First-principles data

| Crystal | System | Method | Remark | ¹⁷O quadrupole coupling constant (C_Q) [MHz] |
|---|---|---|---|---|
| amorphous InGaZnO4 | O atom (bonded to 1 In, 1 Ga and 1 Zn at 1.83 to 2.17 Å), defect-free, quenched sample 1 | HSE06 on r²SCAN geometries | such values missed their lab check; a learned potential made the glass | 5.80 |